Computed values

| crystal | space group | case | method | remark | result |
|---|---|---|---|---|---|
| 4H-SiC | P6₃mc | calcium interstitial migration, path: the lowest for long-range travel within one plane, charge +2 | DFT (r2SCAN) | a rival form or path lies close; not checked against measurements | migration barrier at a hydrostatic volumetric strain of -1.5% 2.876 eV; migration barrier at a hydrostatic volumetric strain of +1.5% 2.667 eV; migration barrier Em (ε_biaxial = -2%, (001) plane) 2.698 eV; migration barrier Em (ε_biaxial = +2%, (001) plane) 2.843 eV; migration energy at -1% strain under uniaxial stress along [100], most favorable orientation 2.752 eV; migration energy at +1% strain under uniaxial stress along [100], most favorable orientation 2.782 eV |
| rock salt AlN with In on 8.33% of the cation sites | - | stress-free, one quasi-random Al44In4N48 cell | DFT-PBEsol | the same calculation in r2SCAN+rVV10 missed its lab check | energy above the wurtzite phase 297.5 meV per formula unit |
| ZrCp(NMe2)3 adsorbed on bare α-Al2O3(0001) | - | coverage 0.73 per nm², intact | r2SCAN+rVV10 | partly dissociated, with a bond stretched by over 18%; at best metastable, as a reacted form is lower in r2SCAN+rVV10 | adsorbate net charge from Bader analysis -0.17 e; adsorption-induced vacuum level shift -0.55 eV |
| monoclinic HfO₂ | P2₁/c | Ti_Hf, net spin 1 μB at charge -1 and 2 μB at charge -2 | HISS | the host also self-traps holes; such values missed their lab check | vertical emission energy for radiative hole capture at charge state -2 4.83 eV |
| SiH₄ on O/Mo(110) at an O precoverage of 8.0 atoms/nm² | - | 1.12 nm² cell | rev-vdW-DF2 | the layer rearranges into a higher form than its reference, and a lower one may exist; an adsorbed state may be short-lived; it may split as it lands | q_ads (Bader) -0.57 e; adsorption-induced work function change 0.05 eV; largest harmonic frequency of the adsorbed species 2172 cm-1 |
| In-Ga-Zn oxide (amorphous, 1:3:2 metal atomic ratio) | - | O atom (of a hydroxyl; neighbours Ga at 1.90 Å (which has 4 O), Ga at 1.96 Å (4 O); H at 0.991 Å; 0.99 Å from the defect) at interstitial H (charge -1; as a hydroxyl; nearest metals Ga at 2.4 Å, Ga at 2.5 Å, Ga at 2.5 Å, Ga at 2.7 Å and In at 3.3 Å) | r2SCAN ΔSCF | a learned potential made the glass; it may ionize in a larger cell; metals trap two of the electrons, and in HSE06 such forms are almost never as stable as charge +1; without the cell's charged background, about 0.2 eV higher per unit of positive charge | XPS chemical shift ΔEb of the O 1s level relative to its mean in the defect-free film 1.31 eV |
| the reaction Ti(CH3CH(CH3)O)3(CH3C(CH3)O)* → Ti(CH3CH(CH3)O)3* + CH3C(CH3)O* on N/Ti-terminated TiN(100) | - | - | rev-vdW-DF2 | - | Ti-O separation at the saddle point for the dissociating bond 3.95 angstrom; absolute value of the transition-state imaginary frequency, frozen slab 30 cm-1; q_Bader(ads) at the TS -0.51 e; change in forward activation energy on including zero-point energy -0.07 eV |
| polar orthorhombic (Pca21) ZrO2 with Yb on 18.8% of the cation sites and compensating vacancies on 4.69% of the O sites | - | stress-free, one quasi-random Zr26Yb6O61 cell | r2SCAN+rVV10 | not checked against measurements; the polar phase is strongly distorted | average high-frequency dielectric constant ε∞ 4.81 |
| a-InGaZnO₄ cooled at a rate of 270 × 10¹² K/s | - | Ga atom (bonded to 4 O; to 5 O without the defect; 2.32 Å from the defect) at an O vacancy (charge +2; the missing O was bonded to 3 In and 1 Ga; nearest metals In at 2.2 Å, In at 2.3 Å, Ga at 2.3 Å, In at 2.7 Å and In at 3.4 Å) | HSE06 on r2SCAN geometries | such values missed their lab check; a learned potential made the glass; the structure isn't a minimum in HSE06 | C_Q(⁷¹Ga) 24.2 MHz |
| P21/c monoclinic phase of HfO₂ with Ba dopants at 3.12% of cation sites and charge-neutralizing O vacancies at 1.56% of sites | - | clamped to the polar phase's (001) plane at -2% biaxial strain, in its own lowest orientation, one quasi-random Hf31BaO63 cell | DFT-PBEsol | not checked against measurements | smallest pseudocubic lattice constant 4.920 angstrom; intermediate-length cell edge in the pseudocubic setting 5.144 angstrom; longest edge of the pseudocubic cell 5.353 angstrom |
| In-Ga-Zn oxide (amorphous, 4:2:3 metal atomic ratio) | - | Ga atom (bonded to 6 O; to 5 O without the defect; 2.50 Å from the defect) at interstitial H (charge +1; as a hydroxyl; nearest metals Ga at 2.5 Å, In at 2.5 Å, In at 2.6 Å, Ga at 2.7 Å and In at 2.8 Å) | DFT (r2SCAN) | not checked against measurements; a learned potential made the glass; without the cell's charged background, about 0.2 eV higher per unit of positive charge; with the core hole its sign may differ | initial-state contribution to the Ga 1s binding energy shift from the average over Ga atoms in the defect-free film -0.04 eV; ΔEB(Ga 1s, initial state) with respect to the same site in the defect-free cell 0.08 eV |
| an isolated pair of neutral As and Y atoms | - | lowest electronic state found, classical scattering by the repulsive part of the potential, by centre-of-mass energy | scalar-relativistic LDA | not checked against measurements | momentum-transfer cross section at 100 eV 4.50 Å²; momentum-transfer cross section at 300 eV 2.75 Å²; momentum-transfer cross section at 1000 eV 1.46 Å²; momentum-transfer cross section at 3000 eV 0.778 Å² |